Within r²SCAN+rVV10, the band of the O-H stretch of hydrogen-bonded OH bonded to Si (the lower in wavenumber of 2 such; one mode per cell) at the reacting site before the step Zr-O-H* + HfCl4 → Zr-O-HfCl3* + HCl (earlier: ZrCl4 binds at O-H and loses Cl as HCl, then H2O replaces the grafted group's Cl with OH, releasing HCl (three times)) on (101) surface of α-cristobalite SiO2 with 4.9 Q³ silanols/nm² (cell area 1.6 nm²) (remark: such values missed their lab check in r2SCAN+rVV10; rough for a hydrogen-bonded group) is found to have a 0→1 transition wavenumber (Morse oscillator estimate) of 3067 1/cm.